DFT results

Task: estimate the DD-r2SCAN result for the (Zr_Ga–V_O) defect complex in beta-Ga2O3 (Ga site: 6-fold O coordination, mean distance 2.00 Å, O site: 3-fold Ga coordination, mean distance 1.87 Å, net moment 0 μB (q = +1) and 1 μB (q = 0)) (remark: the pair isn't bound at some charges).
Answer: (+/0) CTL above the VBM 4.79 eV and (+/0) CTL below the CBM 0.75 eV

Task: estimate the harmonic transition-state theory on optB88-vdW//rev-vdW-DF2 result for the reaction Al(CH3CH(CH2)CH3)(acac)* → Al(acac)* + CH3CH(CH2)CH3* on Al/Cu-terminated η2-CuAl(001) (axes b < c < a) (acac: acetylacetonate) (remark: the same calculation in rev-vdW-DF2 missed its lab check on barriers; the barrier may be too low, as DFT didn't follow the whole path; a much lower path may exist).
Answer: 200 °C forward rate constant, log10(k/s⁻¹) -5.6, 300 °C forward rate constant, log10(k/s⁻¹) -2.1, 400 °C forward rate constant, log10(k/s⁻¹) 0.3 and 300 °C reverse rate constant per site at unit coverages, log10(k/s⁻¹) 1.8

Task: estimate the r2SCAN+rVV10 result for hexafluoroacetylacetone (enol) adsorbed on fluorinated anatase TiO2(101), with 5.2 terminal F and 5.2 bridging F per nm² (molecular adsorption, coverage 0.86 nm⁻²).
Answer: deformation energy of the substrate 0.02 eV, E_def(adsorbate) 0.02 eV, interaction energy between the deformed adsorbate and the deformed surface -0.60 eV and non-local dispersion part of the adsorption energy -0.39 eV

Task: estimate the r2SCAN ΔSCF on r2SCAN+rVV10 geometries result for a Cl atom (in Cl5Si2; bonded to Si; one of 5 alike) of the adsorbed product of the step Si-H* + Si2Cl6 → Si-Si(SiCl3)Cl2* + HCl (SiCl3 = trichlorosilyl) on (100)-oriented Si0.5Ge0.5 in the 2×1 dimer reconstruction with one chemisorbed H at every dimer atom (0.82 nm⁻² coverage) (remark: not checked against measurements; one random arrangement of the alloy; the product may have lower forms).
Answer: Cl 2p3/2 core-level shift (CLS) from the line of Cl bound to Si in gas-phase Si2Cl6 -1.55 eV, initial-state component of the Cl 2p3/2 binding energy shift with respect to Cl bound to Si in gaseous Si2Cl6 -0.34 eV and final-state relaxation contribution to the Cl 2p3/2 chemical shift from chlorine bonded to silicon in the free Si2Cl6 molecule -1.21 eV

Q: What does r2SCAN+rVV10 give for the band of the antisymmetric N-H stretch of weakly hydrogen-bonded NH2 bonded to Si (5 modes per cell) at the reacting site before the step Ru(dmbd)(CO)3 → Ru(dmbd)(CO)2* + CO (dmbd = 2,3-dimethylbutadiene) on β-Si3N4(0001) with 6.0 NH2/nm² and 6.0 NH/nm² (A_cell = 1.5 nm²) (remark: such values missed their lab check in r2SCAN+rVV10)?
A: The intensity-weighted average harmonic wavenumber is 3600 cm⁻¹ and the ω_harm (D in place of H) is 2654 cm⁻¹.

Q: What does HSE06 on r2SCAN+rVV10 geometries give for polar orthorhombic (Pca21) ZrO2 with Sc on 12.5% of the cation sites and compensating vacancies on 3.12% of the O sites ((111) film under 0% biaxial strain, one quasirandom Zr28Sc4O62 supercell, lowest of the unconstrained polarization-reversal paths found, 32 f.u. reversed) (remark: not checked against measurements; the polar phase is strongly distorted)?
A: The ferroelectric switching barrier is 10.9 meV per formula unit.

Q: What does LAK on r2SCAN geometries give for an O atom (bonded to 2 In and 1 Ga; 3.10 Å from the defect) at interstitial H (charge +1; as a hydroxyl; nearest metals Ga at 2.4 Å, Ga at 2.5 Å, Ga at 2.9 Å, Ga at 2.9 Å and In at 3.4 Å) in amorphous In-Ga-Zn oxide (In:Ga:Zn = 2:3:1) (remark: such values missed their lab check; a learned potential made the glass)?
A: The C_Q(¹⁷O) is 4.31 MHz.

Q: What does r2SCAN+rVV10 give for the reaction AlMe2(OiPr) → AlMe(OiPr)* + Me* (dissociative adsorption) on clean monoclinic HfO2 (-111) surface (lateral cell size 1.31 nm²)?
A: The ΔE_ZPE for the forward barrier from the adsorbed state is -0.02 eV, the zero-point energy correction to the transition-state energy relative to the separated reactants is 0.02 eV, the zero-point vibrational energy (ZPVE) correction to the adsorption energy prior to reaction is 0.03 eV and the zero-point correction to the overall reaction energy from separated reactants to product is 0.04 eV.

Task: estimate the r2SCAN+rVV10 result for the etch step (*O)3SiF + Cl(g) → (*O)2SiClF + *O• (Cl• breaking the Si-O back bond, from the Si side) on amorphous SiO2 with 4.1 F per nm² (at a site where one Si atom starts bonded to F at 1.56, O at 1.61, O at 1.62, O at 1.63 Å, 1.45 nm² cell) (remark: one patch of a glass that a learned potential made; one site of one small amorphous model; the surface is metastable, as it has a lower form).
Answer: r(Si-Cl) at the TS, bond formed 2.13 Å, silicon-oxygen distance in the transition-state geometry, for the bond that breaks 2.10 Å and lower bound on the imaginary frequency of the transition state 97 cm⁻¹

Q: What does PBE0-D3(BJ)//ωB97X-D3(BJ) give for the gas-phase ligand exchange Rh(EtCp)(CO)2 + AlH3 → RhH(CO)2 + AlH2(EtCp) (remark: not checked against measurements)?
A: The TS enthalpy at 298 K relative to separated reactants (singlet pathway, step 2 of 2) is -48.2 kJ/mol.

Q: What does HSE06 give for a Sn_Y center in cubic O3Y2 (charge 0, spin 1/2, on the Y site with 6 O at a mean 2.28 Å, about S6 symmetry, nucleus: Y with 6 O at 2.25 to 2.33 Å, 3.51 Å from the atom with the most spin, mean of 6 alike) (remark: this charge is never the stable one; the isotropic part lacks core polarization)?
A: The smallest-magnitude principal component of A(⁸⁹Y) is -2.51 MHz, the intermediate-magnitude principal value of the ⁸⁹Y hyperfine tensor is -2.64 MHz and the ⁸⁹Y principal hyperfine coupling constant (largest in magnitude) is -2.90 MHz.

Task: estimate the r2SCAN result for a Zn atom (bonded to 4 O; 3.38 Å from the defect) at an O vacancy holding two H (charge 0; as two H on metals; the missing O was bonded to 1 In, 1 Ga and 1 Zn; nearest metals Zn at 1.8 Å, Ga at 2.1 Å, In at 2.6 Å, Ga at 3.1 Å and Ga at 3.2 Å) in amorphous In-Ga-Zn oxide (In:Ga:Zn = 1:2:1) (remark: such values missed their lab check; a learned potential made the glass).
Answer: nuclear quadrupole coupling constant C_Q of ⁶⁷Zn 43.9 MHz and η_Q 0.61